Q: What does r²SCAN+U give for triclinic FeO8P2Te (space group #2)?
A: The shear elastic modulus is 16.6 GPa, the Young's modulus is 38.4 GPa, the Poisson coefficient is 0.16, the volumetric mass density is 3.66 g/cm³, the hydrostatic bulk modulus is 14.4 GPa and the elastic anisotropy index Aᵁ is 2.8.

Task: estimate the r2SCAN result for tetragonal AsNb2Ta (space group #82).
Answer: shear elastic modulus 77.1 GPa, Young's modulus 205 GPa, Poisson coefficient 0.33, volumetric mass density 10.6 g/cm³, hydrostatic bulk modulus 203 GPa and elastic anisotropy index Aᵁ 0.32

Task: estimate the r2SCAN result for tetragonal Mo4TaW5 (space group #123).
Answer: shear elastic modulus 137 GPa, Young's modulus 355 GPa, Poisson coefficient 0.30, volumetric mass density 15.4 g/cm³, hydrostatic bulk modulus 290 GPa and elastic anisotropy index Aᵁ 0.10

Task: estimate the r²SCAN+rVV10 result for Ag2CuSnTe4 (space group I-42m).
Answer: shear elastic modulus 12.1 GPa, Young's modulus 33.7 GPa, Poisson coefficient 0.39, volumetric mass density 6.22 g/cm³, hydrostatic bulk modulus 50.1 GPa and elastic anisotropy index Aᵁ 0.98

Task: estimate the r2SCAN result for monoclinic Al4O11Y4 (space group #6).
Answer: shear elastic modulus 115 GPa, Young's modulus 288 GPa, Poisson coefficient 0.25, volumetric mass density 5.25 g/cm³, hydrostatic bulk modulus 188 GPa and elastic anisotropy index Aᵁ 0.22

Task: estimate the r2SCAN result for monoclinic C2CsO2 (space group #12).
Answer: shear elastic modulus 6.7 GPa, Young's modulus 17.9 GPa, Poisson coefficient 0.34, volumetric mass density 3.33 g/cm³, hydrostatic bulk modulus 15.1 GPa and elastic anisotropy index Aᵁ 2.3

Task: estimate the r²SCAN+U result for trigonal CrDyO6Te (space group #163).
Answer: shear elastic modulus 82.0 GPa, Young's modulus 211 GPa, Poisson coefficient 0.29, volumetric mass density 6.60 g/cm³, hydrostatic bulk modulus 161 GPa and elastic anisotropy index Aᵁ 0.49

Task: estimate the r2SCAN result for rhombohedral AgBa6Pd2Rh (space group #146).
Answer: shear elastic modulus 8.7 GPa, Young's modulus 22.6 GPa, Poisson coefficient 0.30, volumetric mass density 5.23 g/cm³, hydrostatic bulk modulus 19.2 GPa and elastic anisotropy index Aᵁ 0.38

Task: estimate the r²SCAN+rVV10 result for orthorhombic Bi3SeY4 (space group #65).
Answer: shear elastic modulus 40.2 GPa, Young's modulus 99.9 GPa, Poisson coefficient 0.24, volumetric mass density 7.52 g/cm³, hydrostatic bulk modulus 64.9 GPa and elastic anisotropy index Aᵁ 1.1

Q: What does r2SCAN give for monoclinic Pd4Sn2Sr3 (space group #12)?
A: The shear elastic modulus is 22.9 GPa, the Young's modulus is 61.3 GPa, the Poisson coefficient is 0.34, the volumetric mass density is 6.82 g/cm³, the hydrostatic bulk modulus is 60.3 GPa and the elastic anisotropy index Aᵁ is 0.69.

Q: What does r2SCAN give for hexagonal CuGeNd3S7 (space group #173)?
A: The shear elastic modulus is 36.1 GPa, the Young's modulus is 92.3 GPa, the Poisson coefficient is 0.28, the volumetric mass density is 5.00 g/cm³, the hydrostatic bulk modulus is 69.2 GPa and the elastic anisotropy index Aᵁ is 0.19.
Measurements on it find a density of 5.123 g/cm³ (hexagonal, X-ray density from lattice parameters).

Q: What does r2SCAN give for monoclinic Ni2Si4Ti3 (space group #12)?
A: The shear elastic modulus is 72.8 GPa, the Young's modulus is 190 GPa, the Poisson coefficient is 0.31, the volumetric mass density is 5.09 g/cm³, the hydrostatic bulk modulus is 159 GPa and the elastic anisotropy index Aᵁ is 1.2.

Q: What does r²SCAN+rVV10 give for orthorhombic Au2BaGeSe4 (space group #23)?
A: The shear elastic modulus is 10.4 GPa, the Young's modulus is 28.4 GPa, the Poisson coefficient is 0.36, the volumetric mass density is 6.94 g/cm³, the hydrostatic bulk modulus is 32.5 GPa and the elastic anisotropy index Aᵁ is 2.0.

Task: estimate the r²SCAN+rVV10 result for monoclinic AlLaTe3 (space group #12).
Answer: shear elastic modulus 20.6 GPa, Young's modulus 53.3 GPa, Poisson coefficient 0.29, volumetric mass density 5.55 g/cm³, hydrostatic bulk modulus 41.5 GPa and elastic anisotropy index Aᵁ 0.85

Task: estimate the r2SCAN result for tetragonal PtRu4V5 (space group #123).
Answer: shear elastic modulus 91.2 GPa, Young's modulus 241 GPa, Poisson coefficient 0.32, volumetric mass density 10.3 g/cm³, hydrostatic bulk modulus 224 GPa and elastic anisotropy index Aᵁ 0.16

Task: estimate the r2SCAN result for LaYZr2 (space group P4mm).
Answer: shear elastic modulus 18.1 GPa, Young's modulus 47.1 GPa, Poisson coefficient 0.30, volumetric mass density 5.78 g/cm³, hydrostatic bulk modulus 36.1 GPa and elastic anisotropy index Aᵁ 0.70

Q: What does r²SCAN+rVV10 give for Sr2GeP2 (space group P21/c)?
A: The shear elastic modulus is 31.3 GPa, the Young's modulus is 77.1 GPa, the Poisson coefficient is 0.23, the volumetric mass density is 4.00 g/cm³, the hydrostatic bulk modulus is 47.4 GPa and the elastic anisotropy index Aᵁ is 0.65.

Q: What does r2SCAN give for NiPd2Bi4 (space group C2/m)?
A: The shear elastic modulus is 26.6 GPa, the Young's modulus is 71.6 GPa, the Poisson coefficient is 0.35, the volumetric mass density is 11.2 g/cm³, the hydrostatic bulk modulus is 77.5 GPa and the elastic anisotropy index Aᵁ is 1.4.

Task: estimate the r²SCAN+U result for tetragonal FeHfO6Sr2 (space group #123).
Answer: shear elastic modulus 103 GPa, Young's modulus 256 GPa, Poisson coefficient 0.24, volumetric mass density 6.57 g/cm³, hydrostatic bulk modulus 167 GPa and elastic anisotropy index Aᵁ 0.08

Q: What does r2SCAN give for tetragonal GeHf2O8Zr (space group #121)?
A: The shear elastic modulus is 44.8 GPa, the Young's modulus is 126 GPa, the Poisson coefficient is 0.41, the volumetric mass density is 8.26 g/cm³, the hydrostatic bulk modulus is 221 GPa and the elastic anisotropy index Aᵁ is 10.

Q: What does r2SCAN give for triclinic O7Sr2V2 (space group #2)?
A: The shear elastic modulus is 36.9 GPa, the Young's modulus is 95.2 GPa, the Poisson coefficient is 0.29, the volumetric mass density is 4.10 g/cm³, the hydrostatic bulk modulus is 73.7 GPa and the elastic anisotropy index Aᵁ is 0.86.

Task: estimate the r2SCAN result for OsTe2 (space group Pa-3).
Answer: shear elastic modulus 98.2 GPa, Young's modulus 239 GPa, Poisson coefficient 0.22, volumetric mass density 11.1 g/cm³, hydrostatic bulk modulus 140 GPa and elastic anisotropy index Aᵁ 0.17

Q: What does r2SCAN give for Ti6NbIn (space group Pm-3)?
A: The shear elastic modulus is 39.1 GPa, the Young's modulus is 105 GPa, the Poisson coefficient is 0.34, the volumetric mass density is 5.73 g/cm³, the hydrostatic bulk modulus is 113 GPa and the elastic anisotropy index Aᵁ is 0.13.

Task: estimate the r2SCAN result for tetragonal Ir6ScZr (space group #123).
Answer: shear elastic modulus 140 GPa, Young's modulus 360 GPa, Poisson coefficient 0.28, volumetric mass density 17.5 g/cm³, hydrostatic bulk modulus 276 GPa and elastic anisotropy index Aᵁ 0.88